Q: What does r2SCAN meta-GGA give for neutral antisite Bi on the Te sublattice (site 4 of 5) in BiLa4Te7 (P-4m2, No. 115) (24-atom supercell) (remark: doubtful)?
A: The density of states within about 0.4 eV of the Fermi level is 0.258 states/eV per atom.

Task: estimate the HSE06 hybrid DFT result for neutral antisite Nb on the Al sublattice in AlNb8 (Fmmm, No. 69) (36-atom supercell).
Answer: density of states within about 0.4 eV of the Fermi level 0.915 states/eV per atom